Calculated properties

Formula  Space group  System  Method  Magnetic moment [μB per atom]
Y-Fe compound YFe5  P6/mmm  biaxially strained by -3% in the (0001) plane  PW91  1.40
CrFeNiCu  P4mm  -  GGA-PBEsol  0.63
Na3FeTi7O17  Cm  -  r²SCAN  0.18
Cr-Fe-Pt-Au compound CrFePtAu  Pmm2  -  GGA-PBEsol  0.00
MnBi2Se4  -  sheet  GGA-PBEsol  0.71
CoCu3  Cmmm  -  WC  0.32
Fe-W compound Fe5W3  Im-3m  in the unit cell of Mo5W3  WC  1.29
ordered FeSn0.25Ge1.75  Amm2  biaxially strained by +2% in the (100) plane  DFT-LDA  0.46